PBE gives BaFe2P2O8 (space group P-1) a magnetic moment of 0.62 μB/atom.